Computed values

formula	symmetry	system	experiment	functional	net magnetic moment μ [Bohr magnetons per atom]
CoMn2Ru	#47	cell parameters taken from Mn2FeCo	-	r2SCAN	1.65
BrCrS	-	2D form	-	PBE	1.00
MnAu2	I4/mmm	+3% biaxial strain in the (001) plane	unstrained MnAu2 (tetragonal, I4/mmm): saturation moment per atom = 1.16 μB (in a saturating field, field-induced ferromagnetic state, extrapolated to infinite field and 0 K, magnetization)	PBE	1.35
Mo2Te8VW	#156	-	-	r2SCAN	0.08
Al4MoNi15	#123	-	-	PBE	0.07
tetragonal MoO2	-	at 5 GPa, starting from the rutile structure	-	r2SCAN	0.67
CFe3	#62	-0.8% isotropic strain within the (001) plane	unstrained CFe3 (cementite, Pnma): saturation moment per atom = 1.2 μB (291 K, average per Fe atom at 18 C)	PBEsol	1.23
Hf9MnO20	#12	-	-	PBE+U	0.10
CrCu2O5Si	#129	-	-	r2SCAN	0.22
Co3Ni5Ru2	#187	-	-	PBE	0.70
CoNi4Cu5	P-6m2	at 5 GPa	-	PBE	0.17
L12 Fe3Ga	#221	uniaxial ε_[001] = -2.4%, ε⊥ = 0	-	LDA	1.57